Formula  Space group  Case  Functional  Remark  Distance from the Ar atom to its nearest neighbour, O (charge -2) [Å]
monoclinic HfO2  P21/c  interstitial Ar  DD-RSH-CAM  this charge state isn't settled  2.37